DFT results

| crystal | symmetry | method | B0 [GPa] |
|---|---|---|---|
| ordered PbS0.2Te0.8 | Immm | SevenNet-l3i5 (machine-learned potential) | 39 |
| BaIn2Po4 | I422 | r²SCAN | 21 |
| CaNi4Ga6 | P-6m2 | r²SCAN | 118 |
| La3NTeSe | P21/m | PET-OMAD-S (machine-learned potential) | 46 |
| Y3PdZn2 | P4/mmm | MACE-MPA-0 (machine-learned potential) | 64 |
| Sn2TiS4Se2 | C2/m | rVV10 | 37 |
| Na2ZrCl6 | R-3 | rVV10 | 16 |
| Ca2MgInO | P4/mmm | r²SCAN | 58 |
| Rb2PdSSe | Cmc2_1 | GGA-PBEsol | 31 |
| ZnWSe4 | Pnc2 | PET-OMat-S (machine-learned potential) | 54 |
| BaSrCuAsO | Pm | HSE | 56 |
| Ta3Nb4Mo | Im-3m | HSE | 200 |
| MnInSn | P4/mbm | MACE-MPA-0 (machine-learned potential) | 47 |
| Ba4PtAg2 | C2/m | GGA-PBEsol | 23 |
| MgBeZn2Te4 | Pm | GGA-PBEsol | 48 |
| Pb3S2I2 | C2/m | PET-OMat-S (machine-learned potential) | 15 |